Computed values

crystal & space group & case & functional & density of states within about 0.2 eV of the Fermi energy [states/eV per atom] \\
\hline
Nb1 Pt1 S2 Se2 & Pm, monoclinic & two-dimensional (2D) nanosheet, 2 layers & r2SCAN+D3(BJ) & 0.527 \\